| crystal | symmetry | method | result |
|---|---|---|---|
| ZnCrSF5 | P1 | r²SCAN+U and HSE06 | largest shear thickness coupling k2 3.1 %; largest clamped film e31f 0.30 C/m²; largest harvesting figure 1.7 GPa |
| Rb2PbO3 | Cmc21 | r²SCAN | largest shear thickness coupling k2 7.9 %; largest clamped film e31f 0.66 C/m²; largest harvesting figure 4.0 GPa |
| Ga2AlSb3 | I-4m2 | r²SCAN+rVV10 and r²SCAN | largest shear thickness coupling k2 0.5 %; largest clamped film e31f 0.17 C/m²; largest harvesting figure 0.2 GPa |
| SrCoAsO6 | P312 | r²SCAN+U and HSE06 | largest shear thickness coupling k2 0.1 %; largest clamped film e31f 0.14 C/m²; largest harvesting figure 0.13 GPa |
| Cs3B6H12S4Br | P63mc | r²SCAN | largest shear thickness coupling k2 1.6 %; largest clamped film e31f 0.09 C/m²; largest harvesting figure 0.15 GPa |
| B2O3-I | - | r²SCAN | largest shear thickness coupling k2 1.5 %; largest clamped film e31f 0.27 C/m²; largest harvesting figure 1.7 GPa |
| wittichenite BiCu3S3 | - | r²SCAN | largest shear thickness coupling k2 2.2 %; largest clamped film e31f 0.23 C/m²; largest harvesting figure 0.46 GPa |
| InMg2O6Ta | R3 | r²SCAN | largest shear thickness coupling k2 5.5 %; largest clamped film e31f 0.96 C/m²; largest harvesting figure 6.9 GPa |
| CdIn4P4Se | R3m | r²SCAN+rVV10 and r²SCAN | largest shear thickness coupling k2 0.2 %; largest clamped film e31f 0.09 C/m²; largest harvesting figure 0.1 GPa |
| Ag2GeSSe2 | Cmc21 | r²SCAN+rVV10 and r²SCAN | largest shear thickness coupling k2 2.7 %; largest clamped film e31f 0.25 C/m²; largest harvesting figure 0.58 GPa |
| CoCr4GaS8 | F-43m | r²SCAN and PBEsol+U | largest shear thickness coupling k2 0.6 %; largest clamped film e31f 0.21 C/m²; largest harvesting figure 0.34 GPa |
| o-O5P2 | - | r²SCAN | largest shear thickness coupling k2 18.2 %; largest clamped film e31f 0.36 C/m² |
| C3Lu2N6 | R32 | r²SCAN | largest shear thickness coupling k2 0.2 %; largest clamped film e31f 0.08 C/m²; largest harvesting figure 0.15 GPa |
| Ca4MgNi3O24Si8 | C2 | r²SCAN+U and HSE06 | largest shear thickness coupling k2 0.0 %; largest clamped film e31f 0.06 C/m²; largest harvesting figure 0.05 GPa |
| CuO6WZn2 | P1 | r²SCAN and HSE06 | largest shear thickness coupling k2 8.5 %; largest clamped film e31f 2.44 C/m²; largest harvesting figure 27.8 GPa |
| Al11LaO19Zn | P63mc | r²SCAN | largest shear thickness coupling k2 0.4 %; largest clamped film e31f 0.23 C/m²; largest harvesting figure 0.48 GPa |
| stannite Cu2ZnSiTe4 | I-42m | r²SCAN+rVV10 and r²SCAN | largest shear thickness coupling k2 0.1 %; largest clamped film e31f 0.10 C/m²; largest harvesting figure 0.1 GPa |
| AlGaMgO4 | P4122 | r²SCAN | largest shear thickness coupling k2 0.0 %; largest clamped film e31f 0.00 C/m²; largest harvesting figure 0 GPa |
| beta-NaFeO2-type InLiSe2 | - | r²SCAN+rVV10 and r²SCAN | largest shear thickness coupling k2 2.6 %; largest clamped film e31f 0.25 C/m²; largest harvesting figure 0.84 GPa |
| Al2S3 | Cmc21 | r²SCAN+rVV10 and r²SCAN | largest shear thickness coupling k2 1.9 %; largest clamped film e31f 0.36 C/m²; largest harvesting figure 1.4 GPa |
| BaSr3Mn4O12 | P-6m2 | r²SCAN+U and HSE06 | largest shear thickness coupling k2 0.1 %; largest clamped film e31f 0.17 C/m²; largest harvesting figure 0.2 GPa |
| Zn2NF | I-42d | r²SCAN | largest shear thickness coupling k2 0.2 %; largest clamped film e31f 0.14 C/m²; largest harvesting figure 0.19 GPa |
| weberite-type O7TaY3 | C2221 | r²SCAN | largest shear thickness coupling k2 0.2 %; largest clamped film e31f 0.27 C/m²; largest harvesting figure 0.4 GPa |
| Bi4HfNi4Zr2 | I-42m | r²SCAN | largest shear thickness coupling k2 0.2 %; largest clamped film e31f 0.16 C/m²; largest harvesting figure 0.12 GPa |